DFT results

HSE06 hybrid DFT run on metaboric acid (HBO2) (space group Pmn2_1) finished: energy of formation = -1.8 eV per atom [experiment: HBO2 (orthorhombic, HBO2-III, Pnma): formation enthalpy = -789 kJ/mol, or -2.04 eV/atom (298.15 K)]